Within PBE, V2Fe5 (space group P6/mmm) is found to have a density of 7.77 g/cm³, an energy above competing phases of 120 meV/atom, a cohesive energy of 5.06 eV/atom and a states at Fermi level of 1.23 per eV per atom.
Within r2SCAN, V2MoB6 (space group P6/mmm) is found to have a density of 6.00 g/cm³, an energy above competing phases of 60 meV/atom, a cohesive energy of 6.40 eV/atom and a states at Fermi level of 0.39 per eV per atom.
Within r²SCAN+U, Ag2V2F15 (space group P-1) is found to have a density of 3.39 g/cm³.
Within r²SCAN+rVV10, Cs2CdBr4 (dicesium cadmium tetrabromide) (space group Pnma) is found to have a density of 4.21 g/cm³, an energy above competing phases of 23 meV/atom and a cohesive energy of 2.89 eV/atom.
Li5Cu9Al2Si4 (space group P-4m2) was studied in r2SCAN, where its density equals 5.35 g/cm³, its energy above competing phases equals 18 meV/atom, its cohesive energy equals 3.66 eV/atom and its states at Fermi level equals 0.19 per eV per atom.
GdTh2As2Te (space group P63/mmc) was studied in r²SCAN+rVV10, where its density equals 8.93 g/cm³, its energy above competing phases equals 77 meV/atom, its cohesive energy equals 5.80 eV/atom and its states at Fermi level equals 0.60 per eV per atom.
Within r2SCAN, Lu4BiO4Br (space group Imma) is found to have a density of 9.60 g/cm³, an energy above competing phases of 9 meV/atom and a cohesive energy of 6.28 eV/atom.
MnVO4 (space group Cc) was studied in r²SCAN+U, where its density equals 4.47 g/cm³.
(H3O)KSO4 (space group Cc) was studied in r²SCAN+rVV10, where its density equals 2.19 g/cm³, its energy above competing phases equals 42 meV/atom and its cohesive energy equals 4.00 eV/atom.
Within r2SCAN, Al2SiS (space group I-42d) is found to have a density of 2.19 g/cm³, an energy above competing phases of 77 meV/atom and a cohesive energy of 4.14 eV/atom.
In experiments on Ta (bcc, Im-3m), the cohesive energy is 781 kJ/mol (heat of atomization at 298 K). In experiments on Ta (cubic, Im-3m), the density is 16.6 g/cm³. A15 tantalum metal was studied in r2SCAN, where its density equals 16.24 g/cm³, its cohesive energy equals 7.94 eV/atom and its states at Fermi level equals 0.48 per eV per atom.
EuY3S4 (space group Pmmm) was studied in r2SCAN, where its density equals 5.19 g/cm³, its energy above competing phases equals 11 meV/atom, its cohesive energy equals 5.61 eV/atom and its states at Fermi level equals 0.43 per eV per atom.
Na2CoFe2O5 (space group P21) was studied in r2SCAN, where its density equals 3.81 g/cm³, its energy above competing phases equals 43 meV/atom and its cohesive energy equals 4.67 eV/atom.
NaFe3O5 (space group C2/m) was studied in r²SCAN+rVV10, where its density equals 4.65 g/cm³, its energy above competing phases equals 44 meV/atom and its cohesive energy equals 5.07 eV/atom.
Within r2SCAN, Cd2Al2Te5 (space group Imm2) is found to have a density of 4.97 g/cm³, an energy above competing phases of 44 meV/atom and a cohesive energy of 2.83 eV/atom.
POCl3 (space group Pnma) was studied in r²SCAN+D4, where its density equals 2.11 g/cm³ and its energy above competing phases equals -82 meV/atom.
LuMn2B2 (space group I4/mmm) was studied in r2SCAN, where its density equals 8.70 g/cm³, its energy above competing phases equals 24 meV/atom, its cohesive energy equals 5.08 eV/atom and its states at Fermi level equals 0.40 per eV per atom.
Li2PrMg3Bi4 (space group P-3m1) was studied in r2SCAN, where its density equals 6.26 g/cm³, its energy above competing phases equals 87 meV/atom and its states at Fermi level equals 0.32 per eV per atom.
Within r2SCAN, KN(NH2) (space group C2/m) is found to have a density of 1.44 g/cm³, an energy above competing phases of 10 meV/atom and a cohesive energy of 3.35 eV/atom.
Within r²SCAN+rVV10, V6Ni16Si7 (space group Fm-3m) is found to have a density of 7.26 g/cm³, an energy above competing phases of -16 meV/atom, a cohesive energy of 5.40 eV/atom and a states at Fermi level of 0.65 per eV per atom.
ZnHf(BO3)2 (space group R-3) was studied in PBE, where its density equals 5.90 g/cm³, its energy above competing phases equals 40 meV/atom and its cohesive energy equals 6.38 eV/atom.
KHSeO3 (potassium biselenite) (space group P-1) was studied in r2SCAN, where its density equals 3.25 g/cm³, its energy above competing phases equals -2 meV/atom and its cohesive energy equals 3.66 eV/atom.
YSbO4 (space group P2/c) was studied in r2SCAN, where its density equals 6.03 g/cm³, its energy above competing phases equals 26 meV/atom and its cohesive energy equals 5.61 eV/atom.
Zr2TiCl6 (space group Cm) was studied in r²SCAN+rVV10, where its density equals 3.94 g/cm³, its energy above competing phases equals 9 meV/atom and its cohesive energy equals 4.72 eV/atom.
ScMgGe (space group I4/mmm) was studied in r2SCAN, where its density equals 4.00 g/cm³, its energy above competing phases equals -6 meV/atom, its cohesive energy equals 3.85 eV/atom and its states at Fermi level equals 0.32 per eV per atom.
Y2Pt2Sn (space group P4/mbm) (without spin polarization) was studied in PBE, where its density equals 10.23 g/cm³, its cohesive energy equals 5.65 eV/atom and its states at Fermi level equals 0.46 per eV per atom.
When La2PdO4 (I4/mmm) is measured, the density is 7.177 g/cm³ (powder, X-ray). Nd2CuO4-type La2PdO4 was studied in r2SCAN, where its density equals 7.16 g/cm³, its energy above competing phases equals 41 meV/atom and its cohesive energy equals 6.15 eV/atom.
Within r²SCAN+rVV10, Cs2ScIBr6 (space group Fm-3m) (without spin polarization) is found to have a density of 3.86 g/cm³, a cohesive energy of 3.05 eV/atom and a states at Fermi level of 1.005 per eV per atom.
Ba3Fe2O6 (space group I4/mmm) was studied in r2SCAN, where its density equals 6.02 g/cm³, its energy above competing phases equals -31 meV/atom and its cohesive energy equals 5.39 eV/atom.
Measurements on BaF2 (Pnma) find a density of 5.409 g/cm³ (orthorhombic). Measurements on BaF2 (Fm-3m) find a cohesive energy of 5.31 eV per atom (heats of formation). Within r²SCAN+rVV10, orthorhombic barium difluoride is found to have a density of 5.54 g/cm³, an energy above competing phases of -831 meV/atom and a cohesive energy of 5.55 eV/atom.
Within r2SCAN, Ac2Mg3N4 (space group P-3m1) is found to have a density of 6.40 g/cm³, an energy above competing phases of 216 meV/atom and a cohesive energy of 4.35 eV/atom.
Within PBE, LuTiTaO6 (space group P21) is found to have a density of 7.77 g/cm³, an energy above competing phases of 44 meV/atom and a cohesive energy of 7.15 eV/atom.